Computed values

cubic cadmium sulfide (F-43m), boron on the sulfur site (B$_{\mathrm{S}}$) / DD-RSH-CAM / distance from the B atom to its nearest neighbour, S (charge +3): 1.82 Å / displacement of the B atom from the lattice site (charge +3): 3.08 Å / distance from the B atom to its nearest neighbour, S (charge +1): 1.82 Å / displacement of the B atom from the lattice site (charge +1): 2.91 Å / distance from the B atom to its nearest neighbour, Cd (charge -1): 2.26 Å / displacement of the B atom from the lattice site (charge -1): 0.08 Å
2H-molybdenum disulfide (P6$_3$/mmc), boron on the molybdenum site (B$_{\mathrm{Mo}}$) / DD-RSH-CAM / distance from the B atom to its nearest neighbour, S (charge 0): 1.90 Å / displacement of the B atom from the lattice site (charge 0): 0.90 Å / distance from the B atom to its nearest neighbour, S (charge -1): 1.89 Å / displacement of the B atom from the lattice site (charge -1): 0.89 Å